Computed values

Task: estimate the one-shot HSE06 on r2SCAN+rVV10 orbitals and geometries result for a free-standing (101) film of 6 cation layers cut from rutile (P42/mnm) TiO2 (2×1 cell, with 3 H2O taken up on each face per 50 Å² cell) (remark: not checked against measurements; these methods wrongly put other TiO2 phases below rutile).
Answer: energy relative to the bulk rutile (P42/mnm) phase and free H2O at 0 K 2.5 meV per cation